Calculated properties

InGaZnO4 in the amorphous phase, O atom (neighbours Zn at 1.90 Å (which has 3 O), Zn at 1.96 Å (4 O), In at 2.15 Å (6 O), In at 2.35 Å (6 O)), undefected host, quenched structure no. 8, broadening width 1 eV, energies corrected to reproduce the experimental peak in ZnO
functional: r2SCAN with a full core hole
remark: not checked against measurements; a learned potential made the glass
O K-edge σ_abs at peak 1 of 4: 1.12 Mb
O K-edge XAS peak cross-section (peak 2 of 4): 0.75 Mb
σ_peak (O K-edge XAS, peak 3 of 4): 0.50 Mb
oxygen K-edge X-ray absorption cross section at peak 4 of 4: 0.39 Mb

amorphous multicomponent oxide with In, Ga and Zn cations in a mole ratio of 10:1:1, O atom (neighbours Zn at 1.98 Å (which has 5 O), In at 2.19 Å (5 O), In at 2.24 Å (6 O), In at 2.37 Å (6 O); 2.38 Å from the defect) at an O vacancy (charge +2; the missing O was bonded to 2 In and 1 Zn; nearest metals In at 2.1 Å, Zn at 2.2 Å, In at 2.6 Å, In at 3.3 Å and In at 3.4 Å), 1 eV broadening, energies calibrated against the measured ZnO peak
functional: LAK with a full core hole on r2SCAN geometries
remark: not checked against measurements; a learned potential made the glass
O K-edge σ_abs at peak 1 of 2: 0.97 Mb
O K-edge XAS peak cross-section (peak 2 of 2): 0.81 Mb

amorphous In-Zn oxide (In:Zn = 1:3), O atom (neighbours Zn at 1.95 Å (which has 4 O), Zn at 2.01 Å (4 O), Zn at 2.01 Å (3 O), In at 2.08 Å (5 O); 2.77 Å from the defect) at an O vacancy (charge 0; the missing O was bonded to 1 In and 3 Zn; nearest metals Zn at 1.6 Å, Zn at 1.8 Å, In at 1.9 Å, Zn at 3.1 Å and Zn at 3.2 Å), 1 eV broadening, energy scale calibrated to ZnO's measured peak
functional: r2SCAN with a full core hole
remark: not checked against measurements; a learned potential made the glass; it may ionize in a larger cell
O K-edge σ_abs at peak 1 of 4: 0.87 Mb
O K-edge XAS peak cross-section (peak 2 of 4): 0.92 Mb
σ_peak (O K-edge XAS, peak 3 of 4): 0.44 Mb
oxygen K-edge X-ray absorption cross section at peak 4 of 4: 0.51 Mb

Ga2O3 in the amorphous phase, O atom (neighbours Ga at 1.84 Å (which has 4 O), Ga at 1.87 Å (4 O), Ga at 2.01 Å (5 O)), undefected host, quenched structure no. 4, broadening width 1 eV, energies corrected to reproduce the experimental peak in ZnO
functional: r2SCAN with a full core hole
remark: not checked against measurements; a learned potential made the glass
O K-edge σ_abs at peak 1 of 3: 1.21 Mb
O K-edge XAS peak cross-section (peak 2 of 3): 0.74 Mb
σ_peak (O K-edge XAS, peak 3 of 3): 0.51 Mb

amorphous multicomponent oxide with In, Ga and Zn cations in a mole ratio of 2:1:1, O atom (neighbours Ga at 1.90 Å (which has 6 O), Zn at 2.02 Å (4 O), In at 2.12 Å (5 O), In at 2.29 Å (6 O)), undefected host, quenched structure no. 3, broadening width 1 eV, energies corrected to reproduce the experimental peak in ZnO
functional: r2SCAN with half a core hole
remark: not checked against measurements; a learned potential made the glass
O K-edge σ_abs at peak 1 of 2: 1.12 Mb
O K-edge XAS peak cross-section (peak 2 of 2): 0.94 Mb

amorphous In-Ga-O with In:Ga = 1:1, O atom (neighbours Ga at 1.90 Å (which has 4 O), Ga at 1.96 Å (4 O), In at 2.27 Å (5 O), In at 2.32 Å (5 O); 2.5 Å from the defect) at an O vacancy (charge +2; the missing O was bonded to 1 In and 2 Ga; nearest metals In at 2.1 Å, Ga at 2.2 Å, Ga at 2.3 Å, Ga at 2.7 Å and Ga at 3.2 Å), 1 eV broadening, energies calibrated against the measured ZnO peak
functional: r2SCAN with a full core hole
remark: not checked against measurements; a learned potential made the glass; includes a lasting rearrangement of the glass
O K-edge σ_abs at peak 1 of 2: 1.17 Mb
O K-edge XAS peak cross-section (peak 2 of 2): 0.86 Mb

amorphous multicomponent oxide with In, Ga and Zn cations in a mole ratio of 2:1:2, O atom (neighbours Ga at 1.84 Å (which has 4 O), Ga at 1.88 Å (5 O), In at 2.38 Å (5 O)), undefected host, quenched structure no. 4, broadening width 1 eV, energies corrected to reproduce the experimental peak in ZnO
functional: r2SCAN with a full core hole
remark: not checked against measurements; a learned potential made the glass
O K-edge σ_abs at peak 1 of 3: 1.06 Mb
O K-edge XAS peak cross-section (peak 2 of 3): 1.09 Mb
σ_peak (O K-edge XAS, peak 3 of 3): 0.35 Mb

amorphous In-Ga-O with In:Ga = 3:1, O atom (neighbours In at 2.17 Å (which has 4 O), In at 2.20 Å (6 O), In at 2.21 Å (5 O), In at 2.42 Å (5 O); 2.63 Å from the defect) at an O vacancy (charge 0; the missing O was bonded to 3 In; nearest metals In at 1.8 Å, In at 2.2 Å, In at 2.3 Å, In at 2.8 Å and Ga at 3.8 Å), 1 eV broadening, energies calibrated against the measured ZnO peak
functional: r2SCAN with a full core hole
remark: not checked against measurements; a learned potential made the glass
O K-edge σ_abs at peak 1 of 4: 0.95 Mb
O K-edge XAS peak cross-section (peak 2 of 4): 0.68 Mb
σ_peak (O K-edge XAS, peak 3 of 4): 0.69 Mb
oxygen K-edge X-ray absorption cross section at peak 4 of 4: 0.35 Mb

amorphous multicomponent oxide with In, Ga and Zn cations in a mole ratio of 1:3:2, O atom (neighbours Ga at 1.92 Å (which has 4 O), Ga at 1.93 Å (4 O), In at 2.14 Å (5 O); 2.51 Å from the defect) at an O vacancy (charge +2; the missing O was bonded to 1 In and 3 Ga; nearest metals Ga at 2.2 Å, In at 2.3 Å, Ga at 2.5 Å, Ga at 2.6 Å and Ga at 3.0 Å), 1 eV broadening, energies calibrated against the measured ZnO peak
functional: r2SCAN with half a core hole
remark: not checked against measurements; a learned potential made the glass
O K-edge σ_abs at peak 1 of 4: 1.13 Mb
O K-edge XAS peak cross-section (peak 2 of 4): 0.96 Mb
σ_peak (O K-edge XAS, peak 3 of 4): 0.49 Mb
oxygen K-edge X-ray absorption cross section at peak 4 of 4: 0.45 Mb

amorphous In2O3, O atom (neighbours In at 2.07 Å (which has 4 O), In at 2.13 Å (4 O), In at 2.26 Å (5 O), In at 2.29 Å (5 O); 3.95 Å from the defect) at an O vacancy (charge +2; the missing O was bonded to 4 In; nearest metals In at 2.2 Å, In at 2.3 Å, In at 2.3 Å, In at 2.7 Å and In at 3.6 Å), 1 eV broadening, energy scale calibrated to ZnO's measured peak
functional: LAK with a full core hole on r2SCAN geometries
remark: not checked against measurements; a learned potential made the glass; includes a lasting rearrangement of the glass
O K-edge σ_abs at peak 1 of 2: 1.21 Mb
O K-edge XAS peak cross-section (peak 2 of 2): 0.81 Mb

amorphous multicomponent oxide with In, Ga and Zn cations in a mole ratio of 1:2:1, O atom (of a hydroxyl; neighbours Ga at 1.87 Å (which has 4 O), Zn at 1.98 Å (4 O); H at 0.987 Å; 0.99 Å from the defect) at interstitial H (charge +1; as a hydroxyl; nearest metals Zn at 2.4 Å, Ga at 2.4 Å, In at 2.4 Å, Ga at 2.8 Å and In at 2.8 Å), 1 eV broadening, energies calibrated against the measured ZnO peak
functional: r2SCAN with half a core hole
remark: not checked against measurements; a learned potential made the glass
O K-edge XANES peak cross-section (only peak): 1.44 Mb

amorphous In-Ga-Zn oxide (In:Ga:Zn = 1:1:4), O atom (neighbours Zn at 1.95 Å (which has 4 O), In at 2.09 Å (5 O), In at 2.15 Å (6 O), Zn at 2.31 Å (5 O)), defect-free, quenched sample 1, 1 eV broadening, energy scale calibrated to ZnO's measured peak
functional: r2SCAN with a full core hole
remark: not checked against measurements; a learned potential made the glass
O K-edge σ_abs at peak 1 of 4: 0.94 Mb
O K-edge XAS peak cross-section (peak 2 of 4): 0.94 Mb
σ_peak (O K-edge XAS, peak 3 of 4): 0.36 Mb
oxygen K-edge X-ray absorption cross section at peak 4 of 4: 0.40 Mb

amorphous In-Ga-Zn oxide (In:Ga:Zn = 3:1:1), O atom (neighbours In at 2.13 Å (which has 5 O), Ga at 2.16 Å (5 O), In at 2.22 Å (5 O), In at 2.27 Å (5 O)), defect-free, quenched sample 2, 1 eV broadening, energy scale calibrated to ZnO's measured peak
functional: r2SCAN with a full core hole
remark: not checked against measurements; a learned potential made the glass
O K-edge σ_abs at peak 1 of 4: 1.12 Mb
O K-edge XAS peak cross-section (peak 2 of 4): 0.55 Mb
σ_peak (O K-edge XAS, peak 3 of 4): 0.80 Mb
oxygen K-edge X-ray absorption cross section at peak 4 of 4: 0.34 Mb

amorphous In-Ga-Zn oxide (In:Ga:Zn = 1:3:6), mean spectrum of 8 random O atoms, defect-free, quenched sample 4, 1 eV broadening, energy scale calibrated to ZnO's measured peak
functional: r2SCAN with half a core hole
remark: not checked against measurements; a learned potential made the glass
O K-edge XANES peak cross-section (only peak): 1.07 Mb

amorphous multicomponent oxide with In, Ga and Zn cations in a mole ratio of 3:1:2, O atom (neighbours Zn at 2.00 Å (which has 4 O), In at 2.15 Å (5 O), In at 2.19 Å (5 O), In at 2.20 Å (6 O)), undefected host, quenched structure no. 2, broadening width 1 eV, energies corrected to reproduce the experimental peak in ZnO
functional: r2SCAN with half a core hole
remark: not checked against measurements; a learned potential made the glass
O K-edge σ_abs at peak 1 of 2: 1.37 Mb
O K-edge XAS peak cross-section (peak 2 of 2): 0.78 Mb